First-principles data

According to r²SCAN+rVV10, C11H15N5S (P-1) has a mean C Bader volume of 8.7 Å^3, a mean H Bader volume of 5.6 Å^3, a mean N Bader volume of 16.1 Å^3 and a mean S Bader volume of 25.0 Å^3.